Simulation summary

a Ge dangling bond (backed by three Si) near the interface of SiO2 on relaxed Si0.75Ge0.25(001) (0.5 Å into the Si0.75Ge0.25 from interface 2, total charge 0, reaction: Ge• + NH3 → Ge-NH2 + H) was studied in r2SCAN meta-GGA (remark: one path at one site in one model; the bonds that change differ from those named; the released atom ends up bonded, not free; the products have a lower arrangement; not checked against measurements), where its energy change from the isolated neutral dangling bond and gaseous NH3 to the final state equals 1.19 eV.